Calculated properties

Q: What does DFT (r2SCAN) give for Zn substituting for In (site 3 of 3) in In3GaAl2N6 (P3m1) (1 in 9) (remark: doubtful)?
A: The net μ_spin per cell is 0.200 Bohr magnetons and the maximum site-projected spin moment is 0.042 Bohr magnetons.

Task: estimate the DFT (PBEsol) result for the point defect Pd(Cu) in Ni6CuAl (P4/mmm) (substituted fraction x = 1/4).
Answer: a-axis lattice constant 3.514 Å, c-axis lattice parameter 7.037 Å, avg. dopant–NN distance (12 neighbors) 2.511 Å and change in average atomic volume 1.043 %

Q: What does DFT (PBE) give for Zr2AlN MAX phase?
A: The electronic DOS in a window of about ±0.4 eV centered on the Fermi energy is 0.384 states/eV per atom.

Task: estimate the DFT (PBE) result for CuSe2 (Pa-3).
Answer: electronic DOS in a window of about ±0.4 eV centered on the Fermi energy 0.569 states/eV per atom